Simulation summary

| Formula | Symmetry | System | Theory | Remark | WF [eV] |
|---|---|---|---|---|---|
| marcasite FeTe2 | - | (0 1 0) facet, 12.2 Å slab | DFT-LDA | doubtful | 4.96 |
| Ni2GeSi | Pmc21 | (010) surface, 11.3 Å film | GGA-PBEsol | - | 4.44 |